compound & space group & functional & result \\
\hline
C₁₂H₁₂F₆N₄Si & P-1, #2 & r2SCAN+rVV10 & electron effective mass in a direction tilted 13 degrees from the a axis 1.1 mₑ; electron effective mass at 16° from the normal to the ac plane 5.7 mₑ; electron mass 6° off the ab-plane normal 14 mₑ \\
PuP₅ & P2₁/m, #11 & DFT (r2SCAN) & electron effective mass along a direction 10° from [10−1] 0.71 mₑ; me* along [101] 2.9 mₑ; electron effective mass along the b axis 5.5 mₑ \\
Mn₂VF₆ & P4₂/mnm, #136 & r2SCAN+U & me* (∥ ab) 0.57 mₑ; me* along c 0.54 mₑ \\
Ag₂Cu₃Cl₈ & P-1, #2 & DFT (r2SCAN) & conduction-band effective mass at 7° to the b direction 4.3 mₑ \\